Relaxed structures from a DFT study of Mg on B's site in BN (F-43m)

They can include metastable forms and reference structures, such as a clean host or a free molecule. Learned potentials proposed many of the starting structures, and made any amorphous part.

A periodic cell (B127MgN128, net moment 1 μB), relaxed in DD-r2SCAN (22.4% exact exchange):
256
Lattice="-7.1836 7.1836 7.1836 7.1836 -7.1836 7.1836 7.1836 7.1836 -7.1836" pbc="T T T"
B 5.342 7.168 -5.343
N 4.492 4.492 -4.493
N 8.087 4.453 -4.453
N 6.285 6.287 -4.485
N 4.457 8.095 -4.458
B 5.387 5.384 -3.589
B 3.573 7.177 -3.573
N 4.499 2.7 -2.7
N 8.081 2.684 -2.683
N 2.699 4.499 -2.699
N 6.287 4.489 -2.692
N 4.488 6.287 -2.691
N 2.686 8.082 -2.686
B 3.605 1.805 -1.806
B 7.183 1.792 -1.792
B 1.806 3.604 -1.806
B 5.391 3.595 -1.796
B 8.977 3.589 -1.793
B 3.594 5.39 -1.795
B 7.183 5.388 -1.796
B 1.79 7.182 -1.79
B 5.385 7.184 -1.792
B 3.585 8.98 -1.788
B 1.79 10.778 -1.791
N 1.034 1.048 -1.035
N 4.493 0.9 -0.901
N 8.081 0.896 -0.895
N 11.668 0.897 -0.896
N 2.73 2.731 -0.904
N 6.286 2.694 -0.898
N 9.874 2.695 -0.896
N 0.898 4.49 -0.898
N 4.499 4.5 -0.898
N 8.08 4.49 -0.898
N 2.692 6.285 -0.897
N 6.286 6.288 -0.898
N 0.896 8.081 -0.896
N 4.488 8.081 -0.896
N 2.693 9.875 -0.895
N 0.893 11.672 -0.894
Mg -0.018 0.017 0.017
B 7.182 0 0
B 10.77 0 0.001
B 1.831 1.823 -0.038
B 5.387 1.795 -0.002
B 8.975 1.797 0.001
B -0.001 3.596 0.001
B 3.606 3.605 -0.005
B 7.181 3.592 0
B 1.794 5.388 0
B 5.39 5.391 0
B -0.001 7.184 0
B 3.59 7.183 0.002
B 1.795 8.979 0.002
B 0 10.775 -0.001
N 4.493 -0.901 0.9
N 8.081 -0.896 0.897
N 11.668 -0.896 0.898
N 2.698 0.894 0.895
N 6.285 0.896 0.896
N 9.873 0.901 0.902
N 0.895 2.698 0.898
N 4.491 2.694 0.895
N 8.079 2.694 0.898
N -0.902 4.493 0.902
N 2.693 4.491 0.896
N 6.285 4.49 0.897
N 0.894 6.285 0.897
N 4.489 6.285 0.897
N -0.897 8.081 0.896
N 2.693 8.08 0.898
N 0.9 9.874 0.9
N -0.896 11.668 0.895
N 1.034 -1.035 1.049
N -1.094 1.093 1.093
B 3.605 -1.807 1.805
B 7.183 -1.792 1.793
B 1.831 -0.039 1.823
B 5.387 -0.002 1.796
B 8.975 0 1.798
B 0.014 1.84 1.841
B 3.591 1.791 1.791
B 7.18 1.792 1.793
B 10.75 1.806 1.806
B -1.807 3.616 1.806
B 1.799 3.594 1.796
B 5.386 3.587 1.791
B 8.971 3.597 1.797
B -0.002 5.391 1.798
B 3.588 5.387 1.792
B 7.181 5.388 1.796
B -1.793 7.186 1.793
B 1.791 7.183 1.793
B 5.387 7.181 1.796
B 0.001 8.979 1.796
B 3.596 8.974 1.797
B -1.792 10.775 1.791
B 1.806 10.761 1.805
B 0.037 12.535 1.823
N 4.499 -2.701 2.7
N 8.081 -2.684 2.684
N 2.73 -0.905 2.731
N 6.286 -0.898 2.694
N 9.874 -0.897 2.695
N 0.895 0.897 2.698
N 4.491 0.895 2.694
N 8.079 0.897 2.695
N -0.913 2.726 2.726
N 2.691 2.691 2.691
N 6.284 2.684 2.685
N 9.867 2.7 2.701
N -2.701 4.499 2.701
N 0.895 4.492 2.695
N 4.483 4.483 2.684
N 8.078 4.49 2.692
N -0.898 6.287 2.695
N 2.683 6.285 2.684
N 6.283 6.283 2.69
N -2.685 8.082 2.685
N 0.897 8.08 2.694
N 4.489 8.078 2.692
N -0.896 9.875 2.694
N 2.7 9.867 2.7
B 1.806 -1.807 3.605
B 5.391 -1.797 3.595
B 8.977 -1.794 3.589
B -0.001 0 3.597
B 3.606 -0.006 3.605
B 7.181 -0.001 3.593
B -1.807 1.806 3.616
B 1.799 1.795 3.595
B 5.386 1.79 3.587
B 8.971 1.796 3.598
B -3.6 3.599 3.6
B 0.005 3.61 3.61
B 3.588 3.586 3.587
B 7.177 3.579 3.58
B -1.798 5.396 3.598
B 1.792 5.389 3.589
B 5.378 5.377 3.578
B -3.581 7.189 3.58
B 0 7.185 3.593
B 3.578 7.178 3.577
B -1.792 8.98 3.587
B 1.796 8.975 3.595
B -3.588 10.778 3.587
B 0.004 10.76 3.605
N 4.492 -4.493 4.492
N 8.087 -4.453 4.453
N 2.699 -2.7 4.499
N 6.287 -2.692 4.49
N 0.898 -0.899 4.491
N 4.499 -0.899 4.5
N 8.08 -0.898 4.491
N -0.902 0.901 4.493
N 2.693 0.895 4.492
N 6.285 0.896 4.49
N -2.701 2.7 4.5
N 0.895 2.695 4.492
N 4.483 2.684 4.483
N 8.078 2.692 4.49
N -4.495 4.493 4.494
N -0.9 4.497 4.497
N 2.684 4.484 4.484
N 6.277 4.456 4.457
N -2.693 6.288 4.49
N 0.897 6.286 4.491
N 4.452 6.279 4.453
N -4.458 8.089 4.457
N -0.897 8.081 4.49
N 2.691 8.079 4.49
B 5.387 -3.589 5.384
B 3.594 -1.795 5.39
B 7.183 -1.796 5.388
B 1.794 0 5.388
B 5.39 -0.001 5.392
B -0.002 1.797 5.392
B 3.587 1.791 5.387
B 7.181 1.795 5.388
B -1.798 3.597 5.396
B 1.792 3.589 5.389
B 5.378 3.577 5.377
B -3.596 5.393 5.393
B 0 5.393 5.393
B 3.578 5.377 5.377
B 7.151 5.363 5.364
B 5.36 7.145 5.352
B -5.364 7.215 5.364
B -1.796 7.185 5.388
B 1.795 7.183 5.388
B 3.588 8.979 5.384
N 6.134 6.148 6.149
N 6.285 -4.486 6.288
N 4.488 -2.692 6.288
N 2.692 -0.897 6.286
N 6.286 -0.898 6.289
N 0.894 0.896 6.286
N 4.489 0.897 6.286
N -0.898 2.694 6.287
N 2.683 2.684 6.285
N 6.283 2.69 6.283
N -2.693 4.49 6.288
N 0.897 4.49 6.287
N 4.452 4.453 6.279
N -4.489 6.29 6.29
N -0.898 6.287 6.287
N 2.692 6.285 6.285
B 5.36 5.352 7.146
B 5.342 -5.343 7.169
B 3.573 -3.574 7.178
B 1.79 -1.791 7.183
B 5.385 -1.792 7.185
B -0.001 0 7.184
B 3.59 0.001 7.183
B -1.793 1.792 7.187
B 1.791 1.792 7.183
B 5.387 1.795 7.182
B -3.581 3.579 7.19
B 0 3.592 7.185
B 3.578 3.577 7.178
B -5.364 5.363 7.216
B -1.796 5.388 7.186
B 1.795 5.388 7.184
B -3.592 7.183 7.183
N 4.457 -4.458 8.096
N 2.686 -2.687 8.082
N 0.896 -0.897 8.081
N 4.488 -0.897 8.081
N -0.897 0.896 8.081
N 2.693 0.897 8.08
N -2.685 2.684 8.083
N 0.897 2.694 8.081
N 4.489 2.691 8.079
N -4.458 4.456 8.089
N -0.897 4.49 8.082
N 2.691 4.489 8.08
B 3.585 -1.788 8.98
B 1.795 0.002 8.979
B 0.001 1.795 8.98
B 3.596 1.797 8.974
B -1.792 3.587 8.981
B 1.796 3.595 8.975
B 3.588 5.384 8.979
N 2.693 -0.896 9.876
N 0.9 0.9 9.874
N -0.896 2.694 9.875
N 2.7 2.7 9.868
B 1.79 -1.791 10.779
B 0 -0.001 10.775
B -1.792 1.791 10.775
B 1.806 1.805 10.761
B -3.588 3.586 10.779
B 0.004 3.605 10.761
N 0.893 -0.894 11.672
N -0.896 0.894 11.669
B 0.037 1.823 12.536

A periodic cell (B127MgN128, charge -1), relaxed in DD-r2SCAN (22.4% exact exchange):
256
Lattice="-7.1836 7.1836 7.1836 7.1836 -7.1836 7.1836 7.1836 7.1836 -7.1836" pbc="T T T"
B 7.22 5.361 -5.361
B 5.36 7.222 -5.361
N 4.494 4.495 -4.495
N 8.089 4.451 -4.451
N 6.288 6.289 -4.485
N 4.45 8.09 -4.451
B 3.599 3.6 -3.599
B 7.19 3.578 -3.578
B 5.393 5.394 -3.596
B 3.577 7.191 -3.578
N 4.5 2.702 -2.702
N 8.082 2.683 -2.682
N 2.701 4.501 -2.702
N 6.288 4.49 -2.691
N 4.489 6.29 -2.691
N 2.681 8.083 -2.682
B 3.605 1.808 -1.807
B 7.185 1.792 -1.791
B 10.779 1.79 -1.789
B 1.806 3.606 -1.807
B 5.393 3.598 -1.798
B 8.981 3.586 -1.789
B 3.596 5.394 -1.798
B 7.185 5.388 -1.796
B 1.791 7.186 -1.791
B 5.387 7.186 -1.796
B 3.585 8.982 -1.789
B 1.789 10.78 -1.789
N 1.045 1.046 -1.046
N 4.492 0.901 -0.901
N 8.08 0.895 -0.895
N 11.668 0.894 -0.894
N 2.731 2.732 -0.906
N 6.286 2.694 -0.897
N 9.874 2.694 -0.894
N 0.9 4.494 -0.901
N 4.5 4.501 -0.899
N 8.08 4.49 -0.896
N 2.693 6.287 -0.897
N 6.287 6.288 -0.897
N 0.894 8.081 -0.895
N 4.488 8.082 -0.896
N 2.692 9.876 -0.894
N 0.893 11.669 -0.894
Mg -0.001 0 0
B 3.588 0 0.001
B 7.182 0 0.001
B 10.777 0 0.001
B 1.821 1.822 -0.037
B 5.386 1.796 -0.002
B 8.979 1.796 0.003
B -0.001 3.589 0.001
B 3.604 3.605 -0.007
B 7.182 3.592 0.001
B 1.795 5.387 -0.002
B 5.391 5.392 -0.002
B -0.001 7.184 0.001
B 3.591 7.184 0.001
B 1.795 8.98 0.003
B -0.001 10.778 0
N 4.492 -0.901 0.902
N 8.08 -0.896 0.896
N 11.668 -0.894 0.895
N 2.697 0.894 0.895
N 6.285 0.895 0.896
N 9.873 0.901 0.902
N 0.893 2.698 0.895
N 4.491 2.694 0.895
N 8.079 2.694 0.898
N -0.902 4.494 0.902
N 2.692 4.492 0.895
N 6.285 4.49 0.897
N 0.894 6.286 0.896
N 4.488 6.286 0.897
N -0.897 8.081 0.896
N 2.693 8.08 0.898
N 0.9 9.874 0.902
N -0.895 11.669 0.895
N 1.045 -1.046 1.047
N -1.047 1.046 1.047
B 3.605 -1.808 1.808
B 7.185 -1.792 1.792
B 10.779 -1.79 1.79
B 1.821 -0.038 1.823
B 5.386 -0.002 1.796
B 8.979 0.002 1.796
B -0.039 1.822 1.823
B 3.586 1.79 1.79
B 7.18 1.792 1.792
B 10.76 1.808 1.808
B -1.809 3.606 1.808
B 1.789 3.587 1.79
B 5.384 3.586 1.79
B 8.972 3.598 1.799
B -0.004 5.387 1.796
B 3.585 5.385 1.79
B 7.18 5.388 1.797
B -1.793 7.186 1.792
B 1.791 7.182 1.792
B 5.387 7.181 1.797
B 0.001 8.98 1.796
B 3.596 8.973 1.799
B -1.791 10.78 1.79
B 1.806 10.761 1.808
N 4.5 -2.702 2.703
N 8.082 -2.683 2.683
N 2.731 -0.906 2.733
N 6.286 -0.898 2.695
N 9.874 -0.894 2.694
N 0.893 0.894 2.698
N 4.491 0.894 2.694
N 8.079 0.898 2.695
N -0.908 2.732 2.733
N 2.687 2.689 2.689
N 6.283 2.683 2.683
N 9.865 2.702 2.703
N -2.703 4.501 2.703
N 0.893 4.492 2.694
N 4.48 4.482 2.683
N 8.076 4.49 2.692
N -0.899 6.287 2.695
N 2.681 6.284 2.683
N 6.281 6.282 2.691
N -2.684 8.083 2.683
N 0.897 8.08 2.695
N 4.489 8.078 2.692
N -0.895 9.876 2.694
N 2.701 9.866 2.703
B 3.599 -3.6 3.6
B 7.19 -3.578 3.579
B 1.806 -1.808 3.606
B 5.393 -1.799 3.598
B 8.981 -1.79 3.587
B -0.001 0 3.59
B 3.604 -0.008 3.606
B 7.182 0 3.592
B -1.809 1.808 3.606
B 1.789 1.79 3.588
B 5.384 1.79 3.587
B 8.972 1.799 3.598
B -3.601 3.6 3.6
B -0.009 3.605 3.606
B 3.583 3.584 3.584
B 7.175 3.578 3.579
B -1.8 5.394 3.598
B 1.788 5.385 3.587
B 5.375 5.376 3.578
B -3.58 7.191 3.579
B -0.001 7.184 3.592
B 3.577 7.176 3.579
B -1.791 8.982 3.587
B 1.797 8.973 3.598
N 4.494 -4.495 4.496
N 8.089 -4.451 4.452
N 2.701 -2.702 4.502
N 6.288 -2.692 4.491
N 0.9 -0.901 4.494
N 4.5 -0.9 4.502
N 8.08 -0.896 4.49
N -0.902 0.901 4.494
N 2.692 0.894 4.492
N 6.284 0.896 4.49
N -2.703 2.702 4.502
N 0.893 2.694 4.492
N 4.48 2.682 4.482
N 8.076 2.692 4.491
N -4.496 4.495 4.496
N -0.901 4.501 4.502
N 2.681 4.482 4.482
N 6.276 4.451 4.452
N -2.693 6.29 4.491
N 0.895 6.286 4.49
N 4.45 6.277 4.452
N -4.452 8.09 4.452
N -0.898 8.082 4.49
N 2.691 8.078 4.491
B 7.22 -5.361 5.362
B 5.393 -3.596 5.394
B 3.596 -1.799 5.395
B 7.185 -1.796 5.388
B 1.795 -0.002 5.388
B 5.391 -0.002 5.392
B -0.004 1.796 5.388
B 3.585 1.79 5.386
B 7.18 1.796 5.388
B -1.8 3.598 5.395
B 1.788 3.586 5.386
B 5.375 3.578 5.377
B -3.598 5.394 5.394
B -0.003 5.392 5.392
B 3.577 5.376 5.377
B 7.145 5.361 5.362
B 5.36 7.146 5.362
B -5.362 7.222 5.362
B -1.798 7.186 5.389
B 1.795 7.181 5.389
N 6.136 6.137 6.138
N 6.288 -4.486 6.29
N 4.489 -2.692 6.29
N 2.693 -0.898 6.288
N 6.287 -0.898 6.289
N 0.894 0.895 6.286
N 4.488 0.896 6.286
N -0.899 2.694 6.288
N 2.681 2.683 6.285
N 6.281 2.69 6.283
N -2.693 4.49 6.29
N 0.895 4.49 6.286
N 4.45 4.451 6.278
N -4.487 6.289 6.29
N -0.899 6.288 6.289
N 2.689 6.282 6.283
B 5.36 5.361 7.146
B 5.36 -5.361 7.222
B 3.577 -3.578 7.192
B 1.791 -1.792 7.186
B 5.387 -1.796 7.187
B -0.001 0 7.184
B 3.591 0 7.184
B -1.793 1.792 7.186
B 1.791 1.792 7.182
B 5.387 1.796 7.182
B -3.58 3.578 7.192
B -0.001 3.592 7.184
B 3.577 3.578 7.177
B -5.362 5.361 7.222
B -1.798 5.388 7.187
B 1.795 5.388 7.182
N 4.45 -4.451 8.091
N 2.681 -2.683 8.084
N 0.894 -0.895 8.082
N 4.488 -0.896 8.082
N -0.897 0.896 8.082
N 2.693 0.898 8.081
N -2.684 2.683 8.084
N 0.897 2.694 8.081
N 4.489 2.692 8.078
N -4.452 4.451 8.091
N -0.898 4.49 8.082
N 2.691 4.49 8.078
B 3.585 -1.79 8.983
B 1.795 0.002 8.981
B 0.001 1.796 8.981
B 3.596 1.799 8.974
B -1.791 3.586 8.983
B 1.797 3.598 8.974
N 2.692 -0.894 9.876
N 0.9 0.901 9.874
N -0.895 2.694 9.876
N 2.701 2.702 9.866
B 1.789 -1.79 10.781
B -0.001 0 10.779
B -1.791 1.79 10.781
B 1.806 1.808 10.762
N 0.893 -0.894 11.67
N -0.895 0.894 11.67

A periodic cell (B127MgN128, charge +1, net moment 2 μB), relaxed in r2SCAN:
256
Lattice="-7.2192 7.2192 7.2192 7.2192 -7.2192 7.2192 7.2192 7.2192 -7.2192" pbc="T T T"
N 8.123 4.508 -4.508
N 6.319 6.312 -4.512
B 5.412 5.411 -3.609
B 9.031 5.395 -3.6
B 7.226 7.187 -3.577
B 5.383 9.051 -3.581
N 8.12 2.706 -2.706
N 6.317 4.509 -2.705
N 9.932 4.502 -2.7
N 4.514 6.32 -2.71
N 8.134 6.281 -2.671
N 4.479 9.935 -2.672
B 7.219 1.803 -1.804
B 5.417 3.607 -1.807
B 9.022 3.603 -1.8
B 3.612 5.418 -1.808
B 7.214 5.398 -1.788
B 5.412 7.219 -1.801
B 3.595 9.026 -1.79
N 4.512 0.904 -0.902
N 8.12 0.903 -0.901
N 2.74 2.72 -0.938
N 6.316 2.706 -0.901
N 9.924 2.705 -0.902
N 4.52 4.518 -0.908
N 8.122 4.503 -0.893
N 2.713 6.327 -0.909
N 6.317 6.315 -0.899
N 0.901 8.123 -0.902
N 4.511 8.123 -0.9
N 2.698 9.927 -0.893
B 7.218 0.004 0.005
B 1.833 1.815 -0.036
B 5.415 1.804 0
B 9.021 1.803 0.001
B 12.602 1.778 -0.028
B 3.625 3.618 -0.008
B 7.217 3.605 0.006
B 10.826 3.607 0.003
B 1.812 5.433 -0.008
B 5.417 5.417 0.003
B 9.022 5.41 0.007
B 0 7.223 -0.001
B 3.612 7.224 0.002
B 1.801 9.024 0.004
B -0.001 10.827 0
B 3.606 10.827 0.004
B 1.803 12.629 -0.002
N 1.069 2.874 0.736
N 13.395 0.75 0.75
N 4.512 -0.903 0.904
N 8.12 -0.902 0.904
N 2.708 0.904 0.904
N 6.315 0.904 0.905
N 9.924 0.9 0.901
N 4.512 2.709 0.901
N 8.121 2.705 0.905
N 11.73 2.703 0.907
N -0.9 4.516 0.904
N 2.74 4.547 0.89
N 6.316 4.511 0.904
N 9.925 4.512 0.905
N 0.904 6.32 0.9
N 4.519 6.324 0.902
N 8.12 6.316 0.904
N -0.901 8.122 0.904
N 2.707 8.123 0.903
N 0.9 9.926 0.905
N 2.707 11.729 0.905
N 0.899 13.53 0.905
B 7.219 -1.804 1.804
B 1.832 -0.036 1.815
B 5.415 0 1.805
B 9.021 0 1.804
B 12.602 -0.028 1.779
Mg 0.009 1.805 1.805
B 3.612 1.805 1.805
B 7.217 1.805 1.805
B 10.824 1.805 1.805
B 1.832 3.645 1.796
B 5.415 3.61 1.806
B 9.021 3.609 1.807
B -0.001 5.42 1.805
B 3.623 5.43 1.81
B 7.219 5.414 1.807
B -1.805 7.221 1.806
B 1.805 7.222 1.805
B 5.418 7.223 1.808
B 0 9.024 1.805
B 3.61 9.024 1.805
B -1.805 10.827 1.805
B 1.805 10.826 1.806
B -0.001 12.627 1.805
N 8.12 -2.707 2.706
N 2.74 -0.938 2.721
N 6.316 -0.902 2.707
N 9.925 -0.902 2.705
N 4.512 0.9 2.71
N 8.121 0.904 2.706
N 11.73 0.906 2.704
N 2.708 2.706 2.706
N 6.315 2.705 2.706
N 9.924 2.709 2.71
N 0.899 4.518 2.706
N 4.512 4.512 2.706
N 8.12 4.511 2.707
N -0.905 6.32 2.709
N 2.707 6.319 2.706
N 6.316 6.317 2.707
N -2.707 8.122 2.707
N 0.9 8.122 2.706
N 4.512 8.122 2.707
N -0.901 9.926 2.707
N 2.707 9.925 2.707
N 1.069 0.736 2.875
N -1.044 2.86 2.861
B 5.417 -1.808 3.607
B 9.022 -1.8 3.604
B 3.625 -0.008 3.618
B 7.217 0.005 3.605
B 10.826 0.002 3.608
B 1.833 1.795 3.646
B 5.415 1.805 3.61
B 9.021 1.806 3.61
B -0.035 3.645 3.646
B 3.611 3.613 3.613
B 7.218 3.605 3.606
B 10.813 3.618 3.619
B -1.815 5.43 3.62
B 1.803 5.419 3.612
B 5.414 5.411 3.607
B 9.019 5.417 3.609
B -0.001 7.221 3.611
B 3.606 7.22 3.607
B 7.218 7.219 3.608
B -1.801 9.022 3.606
B 1.801 9.023 3.607
B 0 10.825 3.611
B 3.612 10.823 3.608
N 8.123 -4.509 4.509
N 6.317 -2.706 4.51
N 9.932 -2.7 4.502
N 4.52 -0.909 4.519
N 8.122 -0.894 4.504
N -0.9 0.903 4.517
N 2.74 0.889 4.548
N 6.316 0.903 4.512
N 9.924 0.905 4.512
N 0.899 2.705 4.519
N 4.512 2.706 4.513
N 8.12 2.706 4.512
N 2.703 4.51 4.51
N 6.315 4.501 4.502
N 9.917 4.518 4.518
N -2.714 6.326 4.519
N 0.9 6.32 4.513
N 4.505 6.311 4.503
N 8.119 6.316 4.509
N -0.903 8.122 4.513
N 2.698 8.121 4.504
N 6.314 8.12 4.51
N -2.7 9.927 4.505
N 4.511 9.925 4.51
N -0.91 4.551 4.552
B 5.412 -3.609 5.411
B 9.031 -3.601 5.396
B 3.612 -1.809 5.419
B 7.214 -1.789 5.399
B 1.812 -0.009 5.434
B 5.417 0.003 5.418
B 9.022 0.006 5.41
B -0.001 1.805 5.421
B 3.623 1.809 5.431
B 7.219 1.806 5.414
B -1.815 3.62 5.431
B 1.803 3.612 5.419
B 5.415 3.606 5.412
B 9.019 3.609 5.418
B -3.615 5.417 5.418
B -0.004 5.43 5.431
B 3.605 5.411 5.412
B 7.215 5.398 5.399
B -1.805 7.222 5.418
B 1.8 7.22 5.412
B 5.404 7.209 5.399
B -3.596 9.019 5.399
B 3.595 9.022 5.401
N 6.319 -4.513 6.312
N 4.514 -2.71 6.32
N 8.134 -2.672 6.282
N 2.713 -0.909 6.327
N 6.317 -0.9 6.316
N 0.904 0.899 6.321
N 4.519 0.901 6.325
N -0.905 2.709 6.32
N 2.707 2.706 6.32
N 6.316 2.706 6.317
N -2.714 4.518 6.327
N 0.9 4.513 6.32
N 4.505 4.503 6.311
N 8.119 4.509 6.316
N -4.516 6.319 6.319
N -0.904 6.327 6.328
N 2.698 6.311 6.312
N 6.309 6.278 6.278
N 4.479 8.113 6.283
B 7.226 -3.577 7.187
B 5.412 -1.801 7.219
B 0 -0.001 7.224
B 3.612 0.002 7.225
B -1.805 1.805 7.222
B 1.805 1.804 7.223
B 5.418 1.807 7.224
B -0.001 3.61 7.222
B 3.606 3.606 7.221
B -1.805 5.418 7.223
B 1.8 5.411 7.221
B 5.404 5.398 7.21
B -3.608 7.216 7.217
B 3.593 7.21 7.211
B 7.184 7.184 7.184
N 4.511 -0.901 8.124
N -0.902 0.903 8.122
N 2.707 0.903 8.123
N -2.708 2.707 8.123
N 0.9 2.705 8.122
N 4.512 2.706 8.123
N -0.903 4.512 8.123
N 2.698 4.503 8.122
N 6.314 4.509 8.121
N 4.479 6.283 8.114
B 3.595 -1.791 9.027
B 1.801 0.003 9.025
B 0 1.805 9.025
B 3.61 1.805 9.025
B -1.801 3.606 9.022
B 1.801 3.606 9.024
B -3.596 5.399 9.02
B 3.595 5.401 9.022
B 5.383 -3.582 9.051
N 4.479 -2.673 9.936
N 2.698 -0.894 9.927
N 0.9 0.904 9.927
N -0.902 2.706 9.927
N 2.707 2.707 9.926
N -2.7 4.504 9.928
N 4.511 4.51 9.925
B 3.606 0.003 10.828
B -1.805 1.804 10.827
B 1.805 1.805 10.826
B 0 3.611 10.825
B 3.612 3.608 10.824
N 2.707 0.904 11.729
B 1.803 -0.002 12.63
B -0.001 1.805 12.628
N 0.899 0.905 13.53
